{"compound": "V2CrIr2CuGa2", "space_group": "No. 115", "method": "DFT-r2SCAN", "remark": "doubtful: it includes the strain energy of another functional's geometry", "formation energy per atom [eV per atom]": -0.37}
{"compound": "Ti4Co3IrP4", "space_group": "No. 215", "method": "DFT-HSE06", "cell volume per atom [Å3/atom]": 13.7}
{"compound": "In6AsSb5", "space_group": "No. 25", "method": "DFT-r2SCAN", "cell volume per atom [Å3/atom]": 34.1}
{"compound": "CO2", "space_group": "No. 62", "method": "rev-vdW-DF2", "electron effective mass [m₀]": 0.77}
{"compound": "Ni3Fe3Cu2", "space_group": "No. 65", "method": "DFT-r2SCAN", "cell volume per atom [Å3/atom]": 11.3}
{"compound": "Au6CdAs", "space_group": "No. 25", "method": "DFT-r2SCAN", "remark": "without LO-TO splitting", "top zone-centre optical mode [1/cm]": 140}
{"compound": "Fe5Pt4Ni", "space_group": "No. 123", "system": "uniaxially strained by -1.5% along [001]", "method": "PET-OMat-S (machine-learned potential)", "total energy per atom referenced to zero strain [meV/atom]": 1.690, "axial stress under uniaxial loading (tensile positive) [GPa]": -2.729}
{"compound": "C2H6Hg", "space_group": "P21/c", "system": "at 1.5 GPa", "method": "r²SCAN+D3(BJ)", "remark": "doubtful", "directionally averaged hole effective mass (harmonic mean) [m₀]": 1.668}
{"compound": "MgGa2SnN4", "space_group": "Amm2", "method": "PET-OMAD-S (machine-learned potential)", "E − E(I-42m ordering) [meV/atom]": 55.43}
{"compound": "Ca3FeRuSe8", "space_group": "No. 160", "method": "AM05+U", "magnetic moment per atom [μB/atom]": 0.30}
{"compound": "YPtSn", "space_group": "No. 216", "method": "DFT-r2SCAN", "compression modulus [GPa]": 102}
{"compound": "Pd2Ni", "space_group": "No. 139", "system": "non-spin-polarized", "method": "rVV10", "calculated energy band gap [eV]": 0.00}
{"compound": "Cu2GeTe3", "space_group": "No. 44", "system": "uniaxially strained by +1% along [001]", "method": "MS1", "electronic density of states near the Fermi level (within about 0.2 eV) [states/eV per atom]": 0.161}
{"compound": "Pd2PtCd2O8", "space_group": "No. 12", "method": "DFT-PBEsol", "cell volume per atom [Å3/atom]": 12.5}
{"compound": "Zn6S2Te3Se", "space_group": "No. 1", "system": "at a pressure of 1 GPa", "method": "DFT-PBEsol", "cell volume per atom [Å3/atom]": 23.5}
{"compound": "Pd7Al", "space_group": "P-1", "method": "HISS", "electronic density of states near the Fermi level (within about 0.2 eV) [states/eV per atom]": 0.732}